When Ni3Cu3Al2 [R3m] (at 3 GPa) is calculated with PBEsol, the volume per atom is 11.3 Å^3/atom.